When Hf(NEtMe)4 adsorbed on GaN(0001), with OH on three in four of the top Ga atoms and H2O on the rest (coverage 0.95 per nm², intact) is calculated with rev-vdW-DF2//r2SCAN+rVV10 (remark: not checked against measurements; the slab has an unscreened polarization field; the surface is metastable, as it has a lower form), the adsorption energy (negative if bound) is -0.62 eV.
When H2O2 adsorbed on hydroxylated β-Ga2O3(010), with 5.8 terminal OH and 5.8 bridging OH per nm² (coverage 0.73 per nm², intact) is calculated with HSE06-D3//r2SCAN+rVV10 (remark: not checked against measurements), the adsorption energy (negative if bound) is -0.98 eV.
We ran RPBE//rev-vdW-DF2 on TiI4 adsorbed on Al-terminated Al3Ti(110) precovered with 17.9 Ti per nm² (1.4 nm² cell) (remark: the same calculation in rev-vdW-DF2 missed its lab check on clean surfaces; the program warned about an electronic state; it may split as it lands) and found that its adsorption energy (negative if bound) is -5.01 eV and its change in adsorption energy from the clean surface (positive if weaker) is -3.96 eV.
We ran optB88-vdW//rev-vdW-DF2 on PF3 on MnP-type RhSi(011) (axes b < a < c), Si termination, precovered with 15.2 Si per nm² (supercell area of 1.58 nm²) (remark: the same calculation in rev-vdW-DF2 missed its lab check on clean surfaces) and found that its adsorption energy (negative if bound) is -0.40 eV.
When Cl adsorbed on the Al/Rh-terminated (110) surface of RhAl with 4.9 preadsorbed I atoms per nm² (supercell area of 1.01 nm²) is calculated with r2SCAN+rVV10//rev-vdW-DF2 (remark: the same calculation in rev-vdW-DF2 missed its lab check on clean surfaces), the adsorption energy (negative if bound) is -2.98 eV and the change in adsorption energy from the clean surface (positive if weaker) is 0.71 eV.
We ran optB88-vdW//rev-vdW-DF2 on MoI4 adsorbed on Mo(110) precovered with 10.7 CO per nm² (1.12 nm² cell) (remark: the same calculation in rev-vdW-DF2 missed its lab check on clean surfaces; an adsorbed state may be short-lived; it may split as it lands; a ligand has nearly left the adsorbed molecule) and found that its adsorption energy (negative if bound) is -1.19 eV.
We ran optB88-vdW//rev-vdW-DF2 on H2O(ads) on (Al,Co)-terminated CoAl(110) with AlCl(ads) already present at 6.6 nm⁻² (supercell area of 0.91 nm²) (remark: the same calculation in rev-vdW-DF2 missed its lab check on clean surfaces; an adsorbed state may be short-lived) and found that its adsorption energy (negative if bound) is -0.37 eV and its change in adsorption energy from the clean surface (positive if weaker) is 0.10 eV.
When Si2Cl6 adsorbed on Si-terminated PtSi(011) (axes b < a < c) precovered with 3.8 CH3 per nm² (supercell area of 1.58 nm²) is calculated with r2SCAN+rVV10//rev-vdW-DF2 (remark: the same calculation in rev-vdW-DF2 missed its lab check on clean surfaces), the adsorption energy (negative if bound) is -0.63 eV and the change in adsorption energy from the clean surface (positive if weaker) is -0.07 eV.
When W(CH3)6 adsorbed on Si-terminated tetragonal WSi2(112) precovered with 7.2 H per nm² (1.24 nm² cell) is calculated with RPBE//rev-vdW-DF2 (remark: the same calculation in rev-vdW-DF2 missed its lab check on clean surfaces), the adsorption energy (negative if bound) is 0.64 eV and the change in adsorption energy from the clean surface (positive if weaker) is 0.27 eV.
We ran RPBE-D3//r2SCAN+rVV10 on GaMe3 adsorbed on bare rutile GeO2(110) (0.93 intact molecules per nm²) (remark: not checked against measurements; depends on the slab's thickness; at best metastable, as a reacted form is lower in r2SCAN+rVV10) and found that its adsorption energy (negative if bound) is -0.67 eV.
We ran RPBE//rev-vdW-DF2 on Ir(C2H4)2(acac) adsorbed on Ir(111) precovered with 5.0 C2H5 per nm² (1.61 nm² cell, acac: acetylacetonate) (remark: the same calculation in rev-vdW-DF2 missed its lab check on clean surfaces) and found that its adsorption energy (negative if bound) is 0.47 eV.
We ran r2SCAN+rVV10//rev-vdW-DF2 on NO adsorbed on Ru(0001) precovered with 1.9 chd per nm² (1.59 nm² cell, chd: 1,3-cyclohexadiene) (remark: the same calculation in rev-vdW-DF2 missed its lab check on clean surfaces) and found that its adsorption energy (negative if bound) is -3.10 eV.